PBEsol gives Cs1 O2 Tl1 [R3m, no. 160] a lowest Γ-point phonon frequency excluding acoustic modes (imaginary reported as negative) of 50.83 1/cm.